Calculated properties

Task: estimate the r2SCAN+rVV10 result for Ga3Se4 (Amm2).
Answer: heat of formation -0.6 eV atom⁻¹

Task: estimate the r2SCAN result for Cu2Ga5O2N (Pmm2).
Answer: net magnetic moment μ 0.0 μ_B/atom

Q: What does r2SCAN give for AgAlSiS4 (I-4)?
A: The cell volume per atom is 22 Å3/atom.

Task: estimate the the RPA on formation and cohesion (on r2SCAN's orbitals) result for 2H-YCuO2.
Answer: atomisation energy per atom within the random phase approximation (RPA) 5.76 eV atom⁻¹ and E_f (RPA) -2.65 eV atom⁻¹

Q: What does r2SCAN give for In2RuTaO8 (P2/c)?
A: The density ρ is 7.45 g/cm3 and the crystal binding energy relative to isolated atoms is 5.48 eV atom⁻¹.

Task: estimate the r2SCAN+U result for SrNiP2O7 (P21/c).
Answer: heat of formation -2.6 eV atom⁻¹

Task: estimate the r2SCAN result for Mn4N3 (P4/mmm).
Answer: cell volume per atom 10 Å3/atom

Q: What does r2SCAN+U give for dimolybdenum pentoxide (Mo2O5) (C2/c)?
A: The compression modulus is 55 GPa.

Q: What does r2SCAN give for Heusler ScPd2Ga?
A: The density ρ is 8.55 g/cm3, the E_hull (compound itself excluded from the hull) is -12 meV/atom, the crystal binding energy relative to isolated atoms is 4.65 eV atom⁻¹ and the density of states at the Fermi level is 0.47 per eV per atom.

Q: What does r2SCAN give for CdZn2CrN4 (I-4)?
A: The shear elastic modulus is 57 GPa and the elastic modulus (E) is 152 GPa.

Q: What does r2SCAN+rVV10 give for Mg2WSe4 (P2)?
A: The net magnetic moment μ is 0.0 μ_B/atom.

Q: What does r2SCAN+U give for Cu2FeF6 (P-1)?
A: The net magnetic moment μ is 0.1 μ_B/atom.

Q: What does r2SCAN give for Mn2CuGa (P4/mmm)?
A: The compression modulus is 96 GPa.

Q: What does r2SCAN give for a (310) slab of Ta24Os5Au3 (Im-3)?
A: The γ_surf is 3.1 J/m2.

Task: estimate the r2SCAN result for AgScIr2O6 (P-1).
Answer: heat of formation -1.5 eV atom⁻¹

Task: estimate the r2SCAN result for ScTh3P2O3N (P21/m).
Answer: cell volume per atom 18 Å3/atom

Q: What does r2SCAN give for the (110) surface of Mn2CuAl (Fm-3m)?
A: The WF is 4.5 eV.

Q: What does r2SCAN+U+rVV10 give for CuSeO4 (Pnma)?
A: The compression modulus is 70 GPa.

Q: What does r2SCAN+rVV10 give for Cu3Te4Cl4 (Cmce)?
A: The heat of formation is -0.4 eV atom⁻¹.

Task: estimate the LDA result for Co3Ni4Pt (P4/mmm).
Answer: heat of formation 0.0 eV atom⁻¹

Task: estimate the r2SCAN+U result for AgCuRhTiO4 (Cm).
Answer: largest atom-resolved magnetic moment 0.33 Bohr magnetons, Js 0.01 T, unsigned degree of spin polarisation at EF 2 % and ferromagnetic stabilization energy relative to the lowest competing magnetic order 7 meV per magnetic atom

Q: What does r2SCAN+U give for LiCaCu3Ru3O12 (R-3)?
A: The energy lowering from the trial's own spin structure to the most stable one found, whether collinear or non-collinear is 0.0 meV per magnetic atom, the stabilisation energy of non-collinear magnetic order at fixed crystal structure is 0.0 meV per magnetic atom, the noncollinear stabilization energy relative to the most stable collinear configuration is 0.0 meV per magnetic atom, the energy gain of noncoplanar order over the lowest coplanar or collinear state is 0.0 meV per magnetic atom, the magnetisation with non-collinear order allowed is 0.34 T and the net magnetization per magnetic atom after relaxation of the spin directions is 0.99 Bohr magnetons.

Q: What does PBEsol+DMFT at 600 K with a fixed double counting, paramagnetic give for LaFeSiH (P4/nmm) (double counting: fixed, bands: pbesol, kelvin: 600)?
A: The charge gap of the paramagnetic DMFT solution is 0.0 eV, the mass renormalisation factor within DMFT is 1.30, the Sommerfeld constant per formula unit calculated within DMFT is 6.3 mJ/(mol K²), the maximum single-axis long-lived local moment of the paramagnetic phase from DMFT is 0.30 Bohr magnetons and the largest DMFT instantaneous local moment m_inst along the spin quantisation axis is 1.72 Bohr magnetons.
When LaFeSiH (ZrCuSiAs type, P4/nmm) is measured, the band gap is 0 eV (a metal, no gap).

Q: What does r2SCAN+rVV10 give for Ba2SnSiAs4 (I-42m)?
A: The cell volume per atom is 27 Å3/atom.

Task: estimate the r2SCAN+rVV10 result for CdMoTe2 (Cm).
Answer: density ρ 6.22 g/cm3, E_hull (compound itself excluded from the hull) 26 meV/atom, crystal binding energy relative to isolated atoms 3.44 eV atom⁻¹ and density of states at the Fermi level 0.21 per eV per atom

Q: What does r2SCAN give for Fe2TaAl (P3m1)?
A: The heat of formation is -0.2 eV atom⁻¹.

Task: estimate the r2SCAN result for TaFe3 (I-42d).
Answer: net magnetic moment μ 1.7 μ_B/atom

Task: estimate the r2SCAN result for GeIr2O6 (P-421m).
Answer: computed Eg 0.0 eV

Task: estimate the r2SCAN+rVV10 result for DyAl2PBr6 (P3).
Answer: cell volume per atom 29 Å3/atom

Q: What does r2SCAN+rVV10 give for Mn3Al2SiO10(OH)2 (P2/m)?
A: The computed Eg is 1.5 eV.

Task: estimate the r2SCANh result for Cs2Mn2InAsF6 (C2221).
Answer: heat of formation -2.5 eV atom⁻¹

Q: What does r2SCAN+U give for Ni2ZrO5 (P-1)?
A: The net magnetic moment μ is 0.0 μ_B/atom.